Simulation summary

* bimolecular gas-phase exchange Hf(C2H5)F3 + Zn(C2H5)2 → Hf(C2H5)2F2 + Zn(C2H5)F: r2SCAN-D4//ωB97X-D3(BJ) (remark: not checked against measurements) enthalpy change of the reaction at 298 K 113.2 kJ mol⁻¹
* Ir (iridium) [Fm-3m], freestanding 5.12 nm thick membrane with (111) surface orientation, made, thickness of 23 atomic planes: RPBE on rescaled r2SCAN geometries (remark: not checked against measurements) formation energy per atom relative to the parent bulk crystal at 0 K 0.074 eV per atom, excess energy normalized by the nominal surface area at 0 K 2.08 J/m2
* SiHCl3 adsorbate on delta-Ni2Si(100) indexed with b < a < c, Ni termination, precovered with PF3 at 2.9 nm⁻², 1.05 nm² surface supercell: r2SCAN+rVV10//rev-vdW-DF2 (remark: the same calculation in rev-vdW-DF2 missed its lab check on clean surfaces; the layer rearranges into a higher form than its reference, and a lower one may exist; an adsorbed state may be short-lived; it may split as it lands) ΔE_ads (negative for stable adsorption) -1.46 eV, change in adsorption energy relative to the clean surface (positive = weaker binding) 0.35 eV
* monoclinic zirconium oxide, Ge–Nb complex (Ge_Zr–Nb_Zr), most stable configuration of each charge state: r2SCAN (remark: not checked against measurements) lowest principal elastic dipole moment at charge +1 and EF = Ev (positive sign: defect expands the lattice) -20.4 eV, elastic dipole tensor, middle principal component, q = +1, EF at VBM, positive if the defect expands the lattice -11.5 eV, largest elastic dipole eigenvalue at charge +1, Fermi energy at the valence-band maximum (positive if the lattice expands) -1.8 eV
* short-circuited Mo(110)/wurtzite Zn0.67Mg0.33O(0001)/Mo(110) capacitor, 8 cation planes thick, ordered alloy with zigzag chains of the rarer cation, bcc Mo strained to fit the film, single domain, planes counted from the interface that the polarization points away from: r2SCAN+rVV10 (remark: not checked against measurements; the electrode is strained by up to 5.3%; an interface reacted) average atoms-in-molecules (AIM) charge per cation in cation layer 7 1.40 e, average atoms-in-molecules (AIM) charge per cation in cation layer 8 1.04 e
* Fe_3/m-HfO2(-111) with 2.3 terminal OH/nm² and 2.3 bridging OH/nm², most stable configuration found, no reaction with the surface: rev-vdW-DF2 (remark: the same calculation in r2SCAN+rVV10 missed its lab check; rests on an intact structure that is metastable against reacting with the surface) Eb = [n E_adatom/slab − E_cluster/slab − (n − 1) E_slab]/n 1.07 eV, formation energy per atom with respect to bulk metal 2.15 eV, Eb/n relative to isolated gas-phase atoms (positive = bound) 2.88 eV
* dissociation of adsorbed Co(CO)3(NO) into adsorbed Co(CO)2(NO) and CO on the Al/Co-terminated CoAl(110) surface already bearing 4.4 CO per nm², 0.91 nm² surface supercell: r2SCAN+rVV10//rev-vdW-DF2 (remark: the same calculation in rev-vdW-DF2 missed its lab check on clean surfaces' barriers; no saddle was found on the path; the slab's lower magnetic state isn't used) top of the proposed energy profile, referenced to the adsorbed reactant 0.05 eV, apparent barrier along the proposed path, referenced to the gas-phase reactant -3.13 eV, change in peak energy of the proposed reaction pathway from the clean surface, both referenced to the gas phase -0.01 eV
* Si on Hf's site near the interface of amorphous HfO2 on amorphous SiO2, 0.3 Å into the amorphous HfO2 from interface 2, at a site bonded to 7 O: HSE06 (remark: one site in one model; a metastable level; involves a charge at which the stack's own anions bond to each other; not converged with the cell's size; this method missed its lab check) (+2/+1) charge transition level above the VBM of amorphous HfO2 1.54 eV, EC − Et (+2/+1, a-HfO2) 4.02 eV, (+2/+1) charge transition level above the VBM of amorphous SiO2 2.01 eV, EC − Et (+2/+1, a-SiO2) 5.47 eV
* reaction Ni(dmap)2* → Ni(dmap)* + dmap* on Al/Ni-terminated NiAl(110) precovered with 1.2 dmap per nm², 1.64 nm² cell, dmap: 1-dimethylamino-2-propoxide: optB88-vdW//rev-vdW-DF2 (remark: the same calculation in rev-vdW-DF2 missed its lab check on clean surfaces' barriers; the layer has a lower arrangement that the search missed; the search may have missed a lower arrangement of the layer; any barrier to entering the layer is left out; DFT didn't follow the whole path) ETS relative to the gas-phase reactant -1.87 eV
* amorphous Ga-Zn oxide (Ga:Zn = 1:2), Zn atom (bonded to 4 O; 3.32 Å from the defect) at an O vacancy with one H 3.9 Å away (charge -1; as H on metal; the missing O was bonded to 4 Zn; the metals nearest to the vacant site are Zn at 1.6 Å, Zn at 1.8 Å, Zn at 1.9 Å, Zn at 2.1 Å and Zn at 2.9 Å): HSE06 on r2SCAN geometries (remark: such values missed their lab check; a learned potential made the glass; it may ionize in a larger cell; metals trap two of the electrons, and in HSE06 such forms are almost never as stable as charge +1; the sign means little, as η is near 1) ⁶⁷Zn quadrupolar coupling constant C_Q 31.7 MHz
* a Ge dangling bond (backed by two Si and one Ge) near the interface of SiO2 on relaxed Si0.5Ge0.5(001), 0.6 Å into the Si0.5Ge0.5 from interface 2: HISS (remark: one site in one model; the same calculation in HSE06 failed its lab check on Si and SiC) thermodynamic charge-state transition energy (0/-1) from the valence band top of Si0.5Ge0.5 0.79 eV
* 3C-SiC [F-43m], Ir on Si's site, 3C polytype, charge 0, spin 1/2, about Cs symmetry, nucleus: Ir with 4 C at 1.99 to 2.00 Å, part of the defect and with the most spin: HSE06 (remark: transition-metal guests' couplings missed their lab check; probably depends on the cell's size; much of the isotropic part may be the PAW potential's error; the PAW potential made test molecules' isotropic parts too large; the orbital term is left out, and may be large; the isotropic part lacks core polarization; in a test radical the isotropic part was over 25% off the all-electron value) isotropic ¹⁹³Ir hyperfine coupling a -20.3 MHz
* electrically neutral 180° domain boundary in a monolayer of SiS in the SnS structure type, initial guess with the wall lying between two rows, two walls every 10 cells: PBEsol (remark: not checked against measurements; the wall may be at a saddle, and functionals differ widely) domain wall energy (negative if stripe domains are favored) 193.18 meV/Å, domain-wall width from the steepest row-to-row gradient 4.4 Å, ratio of the peak polar displacement between domain walls to that of the monodomain layer 1.01
* amorphous GaZnO_x (Ga/Zn = 5/1), Ga atom (bonded to 4 O; 3.44 Å from the defect) at interstitial H (charge -1; as a hydroxyl; nearest metals Zn at 2.2 Å, Ga at 2.6 Å, Ga at 2.7 Å, Ga at 2.8 Å and Ga at 2.9 Å): LAK on r2SCAN geometries (remark: such values missed their lab check; a learned potential made the glass; metals trap two of the electrons; includes a lasting rearrangement of the glass) ⁷¹Ga quadrupole coupling constant (C_Q) 19.8 MHz
* fluorite calcium fluoride, diffusion of Ca-site Zn via Ca vacancies, path: the lowest for long-range travel, charge -2: r2SCAN (remark: a rival form or path lies close; not checked against measurements) lowest eigenvalue of the saddle-point elastic dipole tensor relative to the orientation-averaged ground state (positive for lattice expansion) 0.2 eV, middle principal value of the elastic dipole difference between the transition state and the orientational average of the ground state, positive for expansion 7.9 eV, maximum eigenvalue of the elastic dipole difference P_saddle − ⟨Pgs⟩, with ⟨ ⟩ the average over orientations (positive = expansive) 13.0 eV
* bixbyite indium sesquioxide, substitutional Os on the In site, charge +1, spin 1, on the In site with 6 O at a mean 2.18 Å, about Ci symmetry, nucleus: In with 6 O at 2.12 to 2.29 Å, 3.36 Å from the atom with the most spin, mean of 2 alike: DD-PBE0 on HSE06 geometries (remark: the isotropic part lacks core polarization) isotropic part of the ¹¹⁵In hyperfine interaction 110 MHz, b(¹¹⁵In) (A∥ = a + 2b) 3.41 MHz
* rhombohedral lanthanum aluminum oxide [R-3c], interstitial Si diffusion, path: the lowest for long-range travel, charge +4: PBEsol (remark: depends on the cell's size; not checked against measurements) migration energy barrier 1.12 eV
* Si4O5N2 glass, reaction Si-O + HBr → Si-Br + H-O of one molecule with one Si-O bond, one representative site, d(Si–O) = 1.66 Å, ∠Si–O–Si = 93°, attacked Si bound to 3 O + 1 N, leaving O to 2 Si: r2SCAN+rVV10 (remark: a learned potential made the glass) ZPE correction to the energy of the unreacted molecule next to the bond (relative to the free gas and bare glass) 0.07 eV
* Mo grain-boundary diffusion in fcc Rh along the Σ5 (310)[001] symmetric tilt boundary: PBEsol (remark: the same calculation in r2SCAN missed its lab check) sum of migration energy along [001] and any defect formation energy 1.68 eV, sum of migration energy along [1-30] and any defect formation energy 1.83 eV, activation energy in the easiest direction minus the bulk value -2.55 eV, difference between grain-boundary and bulk activation energies plus segregation energy (lowest-barrier direction) -2.75 eV
* InGaZnO4 (IGZO) [P2/m], Mg–Zn complex (Mg_Zn–Zn_Ga), ordered cation arrangement, net magnetization 1 μB (q = 0), 0 μB (q = -1): HSE06 (remark: such values missed their lab check) energy of the effective phonon mode at charge 0, 1D configuration coordinate for the 0/-1 transition 27 meV, structural relaxation energy of the q = -1 state from the atomic positions of the q = 0 state 1.08 eV, Huang-Rhys parameter for charge state -1, from the relaxed geometry of charge state 0 29, energy of the effective phonon mode at charge -1, 1D configuration coordinate for the 0/-1 transition 33 meV, PL FWHM (0 K, electron capture, initial charge 0) 0.51 eV
* GaAs (gallium(III) arsenide), substitutional W on the Ga site, charge +1, spin 1, about Td symmetry, nucleus: W with 4 As at 2.46 Å, part of the defect and with the most spin: DD-PBE0 on HSE06 geometries Voronoi spin population of the atom 1.531 electrons
* bare Au(111), ordered monolayer of the sulfonic acid C10H5F17O3S (R-SO3H → RSO3* + ½ H2, R = 1H,1H,2H,2H-perfluorodecyl), 2.75 molecules per nm², 1 per cell: optB88-vdW on rev-vdW-DF2 geometries (remark: this kind of calculation missed its lab check; such changes were mostly too negative; noisy by about 0.05 eV; without the herringbone reconstruction) work function shift ΔΦ on coating 0.72 eV
* abstraction reaction IrCl(CO)3 + CH3 → Ir(CO)3 + CH3Cl in the gas phase: PBE0-D3(BJ)//ωB97X-D3(BJ) (remark: the same calculation in ωB97M-V missed its lab check on transition metals' reaction enthalpies; strong spin-orbit coupling is left out) enthalpy change of the reaction at 298 K 28.8 kJ mol⁻¹
* pristine Si(100) in the p(2×2) asymmetric-dimer structure, one impact of a neutral 25 eV C atom, normal incidence, aimed 0.1 Å from the topmost Si atom, impact parameters 0.10 Å to top-layer Si and 1.82 Å to Si lying 1.4 Å below the top, slab temperature 0 K, depth measured from the topmost host atom (negative above it): r2SCAN molecular dynamics (remark: one trajectory, not a mean) kinetic energy of the substrate at t = 22.1 fs 19.20 eV, kinetic energy of the substrate at t = 29.5 fs 18.82 eV, kinetic energy of the substrate at t = 70.1 fs 10.25 eV, kinetic energy of the substrate at t = 488.4 fs 3.89 eV